Formula  System  Theory  Remark  Result
oxygen vacancy (V_O) close to the interface between amorphous Al2O3 and amorphous InGaZn4O7  2.2 Å into the amorphous InGaZn4O7 from interface 1  HISS  one site in one model; a metastable level in HSE06; the same calculation in HSE06 missed its lab check  transition level above valence band of amorphous InGaZn4O7 (+1/0) 2.25 eV
N_O near the a-HfO2/a-InGaZn4O7 interface  2.7 Å into the amorphous InGaZn4O7 from interface 1  r2SCAN  one site in one model; the glass itself may hold the carrier; includes a wider rearrangement of the stack; the same calculation in HSE06 missed its lab check  transition level above valence band of amorphous InGaZn4O7 (+3/+2) 0.63 eV; transition level above valence band of amorphous InGaZn4O7 (+2/0) 0.79 eV